First-principles data

When IrRu₃ (Imm2) is calculated with SevenNet-0 (machine-learned potential), the E_f is -0.03 eV/atom. We ran r2SCAN meta-GGA on HfZnNiAl (F4̄3m) and found that its E_f is -0.43 eV/atom. We ran HSE06 hybrid DFT on Mg₂HfTaN₄ (P2/m) (remark: doubtful: it includes the strain energy of another functional's geometry) and found that its E_f is -1.31 eV/atom. When Sc2Cu3Ga (R-3m) is calculated with DFT-LDA (remark: doubtful: it includes the strain energy of another functional's geometry), the E_f is -0.36 eV/atom. We ran GGA-PBEsol on AgHgInS₃ (Cm) and found that its E_f is -0.35 eV/atom. We ran r2SCAN+SOC on YTiAl (P4/nmm) and found that its E_f is -0.27 eV/atom. When TlBiF4 (P4/mmm) is calculated with DFT-LDA, the E_f is -2.44 eV/atom. We ran GGA-PBEsol on Rb₃KBr₄F₄ (Amm2) and found that its E_f is -1.89 eV/atom.